DFT results

Formula  Symmetry  Theory  Remark  net magnetic moment μ [Bohr magnetons per atom]
Ba2Ag2Se3  C2/m  r2SCAN+rVV10  -  0.0
Tm5Zn2Te2  Cmce  r2SCAN+rVV10  4f moments left out; the magnetic order is undecided  0.1
rhombohedral Ba2NdSbO6  R-3  r²SCAN  4f moments left out  0.0
orthorhombic Fe4Ni5Zn  Pmmm  r²SCAN  the magnetic order is undecided  1.4